Computed values

Compound  Case  Method  Remark  Bond dissociation energy at 0 K [eV]
the gas-phase dissociation SnPhCl3 → SnPhCl2 + Cl  -  ωB97M-V//ωB97X-D3(BJ)  not checked against measurements  3.76
the gas-phase dissociation SiI(OMe)2 → SiI(OMe) + OCH3  -  CCSD(T)//ωB97X-D3(BJ)  not checked against measurements  2.96
dissociation of XeF<sub>3</sub> into XeF<sub>2</sub> and F in the gas phase  -  PBE0-D3(BJ)//ωB97X-D3(BJ)  not checked against measurements  0.29
dissociation of SbOBr<sub>3</sub> into SbBr<sub>3</sub> and O in the gas phase  -  ωB97M-V//ωB97X-D3(BJ)  not checked against measurements  2.27
the gas-phase dissociation Sn(OH)(dmamp) → Sn(dmamp) + OH  dmamp: 1-dimethylamino-2-methyl-2-propoxo  PBE0-D3(BJ)//ωB97X-D3(BJ)  not checked against measurements  4.01
dissociation of TiCl<sub>2</sub>(OH) into TiCl(OH) and Cl in the gas phase  -  B2GP-PLYP-D3(BJ)//ωB97X-D3(BJ)  not checked against measurements  4.67
dissociation of gaseous TaCl<sub>4</sub>(O<sub>2</sub>CH) into TaCl<sub>4</sub> and O<sub>2</sub>CH  -  r2SCAN-D4//ωB97X-D3(BJ)  not checked against measurements  4.08
dissociation of SnF<sub>4</sub>(AsH<sub>3</sub>) into SnF<sub>3</sub>(AsH<sub>3</sub>) and F in the gas phase  -  r2SCAN-D4//ωB97X-D3(BJ)  not checked against measurements  4.58